Simulation summary

- V₂O₃ (divanadium trioxide) (space group R-3m), biaxial ε∥ = +0.8%, (0001) plane: DFT-PBEsol N(E) within ~0.2 eV of EF 0.420 states/eV per atom, E_strain 2.228 meV atom⁻¹, mean biaxial stress (tension positive) 2.443 GPa
- FeB (space group Pnma), -4.5% uniaxial strain along [100]: DFT-PBEsol first-shell Fe bond distance (max.) 2.116 Å, average lateral strain 1.836 %
- LiAgCl2 (space group P3m1): PBE0 calculated Eg^dir 4.069 eV
- Ga₂SiTe (space group P3m1), biaxial ε∥ = +1%, (0001) plane: PET-OMat-S+D3(BJ) (machine-learned potential) (remark: without LO-TO splitting) highest-frequency Γ mode without LO–TO splitting 358 cm^-1